compound  symmetry  theory  calculated band gap [eV]
KZnAs  P63/mmc  evGW0  1.55
Cu3Ta7O19  P63/m  r2SCANh  2.18
BiCuSe2  Pnma  HSE06+D3  1.10
ScAgS2  No. 160  G0W0 with spin-orbit coupling  2.43
Mn2Si  No. 129  r²SCAN  0.00
ZrRb2As2  No. 132  HSE06 with spin-orbit coupling  1.12
InPo  No. 221  r2SCAN+rVV10  0.00
AuBa2P  No. 141  r2SCAN+rVV10  0.66
ordered Sc0.125Al0.875N  No. 6  HSE06  4.67
InGeTe3  No. 162  r2SCAN+rVV10  0.73
HgSbO3  No. 12  HSE06  1.98
Hg3O  P3121  HSE06  0.59